DFT results

crystal; case; theory; remark; shortest nonbonded Ru···H distance between adsorbate Ru and surface H [Å]; largest change in Ru-C bond length on adsorption [Å]
RuCp2 adsorbed on amorphous InGaZnO4 with 6.9 OH per nm²; molecular adsorbate, areal density 0.86 nm⁻²; r2SCAN+rVV10; "one small patch, and a learned potential made the glass; the surface is metastable, as it has a lower form"; 2.58; 0.019
RuCp2 adsorbed on hydroxylated wurtzite ZnO(10-10), with 3.0 terminal OH, 3.0 bridging OH and 3.0 H2O per nm²; coverage 0.75 per nm², intact; r2SCAN+rVV10; -; 2.98; 0.017